Calculated properties

tetragonal BaZnGa2Al [No. 119] (-2% uniaxial strain parallel to [001]) was studied in PET-MAD-S 1.6 (machine-learned potential) (remark: without LO-TO splitting), where its highest phonon wavenumber at q = 0 (without LO–TO splitting) equals 261 cm^-1.

monoclinic Sc4AlGa3 [No. 8] (under 20 GPa) was studied in r²SCAN (remark: without LO-TO splitting), where its highest phonon wavenumber at q = 0 (without LO–TO splitting) equals 419 cm^-1.

trigonal Cd2SnS2Te [No. 156] was studied in HSE, where its calculated E_g (direct) equals 1.049 eV, its directionally averaged hole effective mass (harmonic mean) equals 0.344 m₀, its elastic tensor component C11 equals 20.69 GPa, its elastic tensor component C12 equals 69.83 GPa, its elastic tensor component C13 equals 34.13 GPa and its elastic tensor component C33 equals 61.18 GPa.

Within MACE-MPA-0 (machine-learned potential), monoclinic CsAlS2 [No. 15] is found to have a frequency of the lowest Γ-point optical mode (negative values denote imaginary frequencies) of 25.55 cm^-1.